Computed values

## a Si vacancy with added 4 H near the interface of SiO2 on Si0.75Ge0.25(001) strained to Si, 3.5 Å into the Si0.75Ge0.25 from interface 1
r2SCAN results
remark: one site in one model; this method missed its lab check
Ge–H bond length in charge state 0: 1.511 angstrom
harmonic Ge-H stretch frequency at charge 0: 2208 cm⁻¹
anharmonic Ge-H stretch wavenumber, charge state 0: 2136 cm⁻¹
Ge-D stretch frequency in the harmonic approximation, charge state 0: 1572 cm⁻¹
anharmonic Ge-deuterium stretching vibrational frequency in the 0 charge state: 1536 cm⁻¹